Calculated properties

| Formula | Space group | System | Functional | Remark | Formation energy [eV] |
|---|---|---|---|---|---|
| LiBiO2 | Pmm2 | neutral O vacancy (next to 2 Li), under +4.5% of biaxial strain in the (100) plane (on the ordered crystal's own axes), 32-atom cell, from the pure elements | DFT-LDA | doubtful: it includes the strain energy of another functional's geometry | 4.20 |